Simulation summary

Crystal & Symmetry & Case & Functional & Remark & Log10 of the equilibrium pairing constant (the pairs' concentration over the product of the lone atoms', all per host atom, in dilute solution at 100 °C) & Log10 of the equilibrium pairing constant (the pairs' concentration over the product of the lone atoms', all per host atom, in dilute solution at 400 °C) \\
\hline
copper & Fm$\bar{3}$m & Mo_Cu–Ti_Cu defect pair, periodic simulation cell of 108 sites & RPBE on rescaled r2SCAN geometries & not checked against measurements; the interaction reaches far, so further shells and periodic images may matter; only an order of magnitude, with no vibrational entropy & 8.1 & 5.0 \\
elemental rhodium & Fm$\bar{3}$m & interstitial O paired with Cu substituting for Rh, periodic simulation cell of 108 sites & RPBE on rescaled r2SCAN geometries & not checked against measurements; only an order of magnitude, with no vibrational entropy & 4.6 & 2.8 \\
iridium & Fm$\bar{3}$m & F_Ir–O_Ir defect pair, with both F and O off-center,, periodic simulation cell of 108 sites & RPBE on rescaled r2SCAN geometries & not checked against measurements; may include binding to the vacancies beside the guests; the two sharing one site, which wasn't tried, may be lower; the interaction reaches far, so further shells and periodic images may matter; only an order of magnitude, with no vibrational entropy & 18.5 & 10.3 \\
NiSi & Pnma & Pt-H pair (Pt on Ni's site and interstitial H), MnP type structure, 96-site supercell & r2SCAN & not checked against measurements; only an order of magnitude, with no vibrational entropy & 0.9 & 0.9 \\
Mo & Im-3m & Ru-H pair (Ru on Mo's site and interstitial H), 108-site supercell & RPBE on rescaled r2SCAN geometries & not checked against measurements; only an order of magnitude, with no vibrational entropy & 2.2 & 1.7 \\